Task: estimate the hybrid DFT (HSE06) result for the yttrium palladium iodide Y6PdI10 in P-1, triclinic.
Answer: computed least direct gap 0.86 eV and computed band gap with spin-orbit coupling 0.75 eV

Task: estimate the hybrid DFT (HSE06) result for Cs2Tl5SbF10 in P4mm.
Answer: computed least direct gap 4.06 eV